KLiTa2O6 (space group R3m) by SevenNet-0 (machine-learned potential) -> ΔH<sub>f</sub> -2.32 eV per atom
GaInN2 (space group R-3m) by PBE (remark: doubtful: it includes the strain energy of another functional's geometry) -> ΔH<sub>f</sub> 0.22 eV per atom
monoclinic AlGaNP (space group Pc) by PBE+D3 (remark: doubtful: it includes the strain energy of another functional's geometry) -> ΔH<sub>f</sub> -0.48 eV per atom
rhombohedral PbZnTe<sub>2</sub> (space group R3m) by AM05 -> ΔH<sub>f</sub> -0.18 eV per atom
Ga3RuC4 (space group Immm) by MACE-MPA-0 (machine-learned potential) -> ΔH<sub>f</sub> 0.68 eV per atom
Ni6InPb (space group Pmm2) by PBE -> ΔH<sub>f</sub> 0.04 eV per atom
rhombohedral ZrSn<sub>3</sub>Se<sub>8</sub> (space group R-3m) by PET-OMAD-S (machine-learned potential) -> ΔH<sub>f</sub> -0.55 eV per atom
Bi3AsS3 (space group R3m) by PBE (remark: doubtful: it includes the strain energy of another functional's geometry) -> ΔH<sub>f</sub> -0.08 eV per atom
orthorhombic Mn<sub>3</sub>Ni<sub>3</sub>Ge<sub>2</sub> (space group Amm2) by PBE -> ΔH<sub>f</sub> -0.13 eV per atom
Li2Ni2CS (space group P4mm) by MACE-MPA-0 (machine-learned potential) -> ΔH<sub>f</sub> -0.26 eV per atom
CsScHf2O6 (space group Amm2) by r2SCAN -> ΔH<sub>f</sub> -3.37 eV per atom
hexagonal ordered Ti<sub>2</sub>In<sub>0.5</sub>Al<sub>0.5</sub>C (space group P-6m2) by PET-OMAD-S (machine-learned potential) -> ΔH<sub>f</sub> -0.76 eV per atom
tetragonal Na<sub>2</sub>CaH<sub>2</sub>Cl<sub>2</sub> (space group P4/mmm) by r²SCAN+D3(BJ) -> ΔH<sub>f</sub> -1.30 eV per atom
Mg2BiBr (space group R-3m) by PBE -> ΔH<sub>f</sub> -0.54 eV per atom
tetragonal ordered NiS<sub>0.5</sub>Se<sub>0.5</sub> (space group P4mm) by PET-OMat-S (machine-learned potential) (remark: doubtful: it includes the strain energy of another functional's geometry) -> ΔH<sub>f</sub> -0.25 eV per atom
orthorhombic FeCo<sub>7</sub> (space group Pmm2) by r2SCAN (remark: doubtful: it includes the strain energy of another functional's geometry) -> ΔH<sub>f</sub> 0.02 eV per atom
monoclinic ordered In<sub>0.25</sub>Ga<sub>0.375</sub>Al<sub>0.375</sub>N (space group Pm), Pm-ordered, unlike-pair fraction 60% by PET-OMat-S (machine-learned potential) -> ΔH<sub>f</sub> -0.66 eV per atom
monoclinic ZrSi<sub>3</sub>O<sub>8</sub> (space group P2/m) by MACE-MPA-0 (machine-learned potential) -> ΔH<sub>f</sub> -2.83 eV per atom
tetragonal HfTa<sub>2</sub>Nb<sub>2</sub>N<sub>5</sub> (space group I4mm) by PBEsol -> ΔH<sub>f</sub> -1.34 eV per atom
Li4AsH (space group I41/a) by PET-MAD-S 1.6 (machine-learned potential) -> ΔH<sub>f</sub> -0.60 eV per atom
monoclinic LiNiAs<sub>2</sub>O<sub>7</sub> (space group P2<sub>1</sub>) by PBE+U -> ΔH<sub>f</sub> -1.61 eV per atom
tetragonal dipotassium tetrabromopalladate (K<sub>2</sub>PdBr<sub>4</sub>) (space group P4/mmm) by PBE -> ΔH<sub>f</sub> -1.29 eV per atom; vs experiment: formation enthalpy -938.1 kJ/mol (298 K)
CsCl-type MnHg (space group Pm-3m) by MACE-MPA-0 (machine-learned potential) (remark: not the ground state) -> ΔH<sub>f</sub> 0.29 eV per atom; vs experiment: formation enthalpy -1 kcal/mol
tetragonal HfZr<sub>2</sub>GeO<sub>8</sub> (space group P-4m2) by PBE (remark: doubtful: it includes the strain energy of another functional's geometry) -> ΔH<sub>f</sub> -2.83 eV per atom
monoclinic MnFe<sub>2</sub>Ni<sub>3</sub> (space group C2/m) by PET-OMat-S (machine-learned potential) -> ΔH<sub>f</sub> -0.04 eV per atom
hexagonal caesium copper trichloride (CsCuCl<sub>3</sub>) (space group P6<sub>3</sub>/mmc) by PBEsol -> ΔH<sub>f</sub> -1.17 eV per atom
orthorhombic ordered Hf<sub>0.25</sub>Ti<sub>0.75</sub>Si<sub>2</sub> (space group C222) by PET-MAD-S 1.6 (machine-learned potential) -> ΔH<sub>f</sub> -0.50 eV per atom
δ3-molybdenum mononitride by PET-OMat-S (machine-learned potential) -> ΔH<sub>f</sub> -0.49 eV per atom; vs experiment: MoN (phase not stated): formation enthalpy -70 kJ/mol
hexagonal In<sub>6</sub>SiS (space group P-6m2) by MACE-MPA-0 (machine-learned potential) -> ΔH<sub>f</sub> 0.12 eV per atom
cubic CuHg<sub>3</sub> (space group Fm-3m) by MACE-MPA-0 (machine-learned potential) -> ΔH<sub>f</sub> 0.29 eV per atom
ZnHfO3 (space group Cm) by r2SCAN (remark: doubtful: it includes the strain energy of another functional's geometry) -> ΔH<sub>f</sub> -2.70 eV per atom
monoclinic Ga<sub>3</sub>PAsSb (space group Cm) by PBEsol -> ΔH<sub>f</sub> -0.25 eV per atom